Hf<sub>2</sub>CrFeGe<sub>2</sub> (P2<sub>1</sub>/m, monoclinic) by r²SCAN => net spin moment 0.0 μB per atom
Pb2MoO5 (C2/m) by r2SCAN+U => net spin moment 0.0 μB per atom
FeBe<sub>5</sub> (F-43m, cubic) by r²SCAN => rigidity modulus 122 GPa, E-modulus 280 GPa
BaYAgSe<sub>3</sub> (Cmcm, orthorhombic) by HSEsol => theoretical smallest direct gap 2.28 eV, density 6.05 g/cm3, decomposition energy (negative if stable) -29 meV atom⁻¹
Li<sub>2</sub>CuP (P6<sub>3</sub>/mmc, hexagonal) by r²SCAN => bulk elastic modulus 65 GPa
CsWCl<sub>4</sub> (P4/mmm, tetragonal) by r2SCAN+U+rVV10 => maximum local moment m<sub>max</sub> 1.87 μ_B, magnetization 0.00 T, energetic preference for ferromagnetism over the lowest-lying alternative ordering -116.9 meV per magnetic atom
Er5Ru2Zn2 (I4/mmm) by r²SCAN => average volume per atom 21 Å^3/atom
HfVC (P4/nmm, tetragonal) by r²SCAN => average volume per atom 13 Å^3/atom
Cs<sub>2</sub>PbHgF<sub>6</sub> (Fm-3m, cubic) by r2SCAN+rVV10 => formation energy -2.5 eV atom⁻¹
CrVAsO<sub>6</sub> (P4<sub>2</sub>nm, tetragonal) by r²SCAN => net spin moment 0.0 μB per atom
AcTaO4 (C2/c) by r²SCAN => average volume per atom 15 Å^3/atom
Mg<sub>3</sub>Cr<sub>2</sub>Tc<sub>3</sub>O<sub>12</sub> (R3, rhombohedral) by r2SCAN+U => theoretical band-gap energy 1.7 eV